1. amorphous In-Ga-Zn oxide (In:Ga:Zn = 10:1:1), O atom (neighbours Zn at 1.98 Å (which has 5 O), In at 2.19 Å (5 O), In at 2.24 Å (6 O), In at 2.37 Å (6 O); 2.38 Å from the defect) at an O vacancy (charge +2; the missing O was bonded to 2 In and 1 Zn; nearest metals In at 2.1 Å, Zn at 2.2 Å, In at 2.6 Å, In at 3.3 Å and In at 3.4 Å): LAK ΔSCF on r2SCAN geometries (remark: not checked against measurements; a learned potential made the glass; without the cell's charged background, about 0.2 eV higher per unit of positive charge) core-level O 1s binding-energy shift (relative to its element's mean in the defect-free film) -0.27 eV
2. Ti₃AlC(001)/a-HfO₂/Ti₃AlC(001) MIM structure, O atom (bonded to 1 Si at 1.65 Å and 2 Hf at 2.04 to 2.15 Å; bonded to the added Si; 4.6 Å into the amorphous HfO2 from the electrode's outer plane) at Si on Hf's site (3.2 Å into the amorphous HfO2 from the electrode's outer plane) in a stack: r2SCAN ΔSCF (remark: atoms' shifts narrowly missed their lab check; one small model of the interface; the stack's own moments are left out; the shift's zero is unsure by a few tenths of an eV) core-level O 1s binding-energy shift (relative to the mean line 3 to 5.5 Å from the metal in the amorphous HfO2 without the defect) 1.18 eV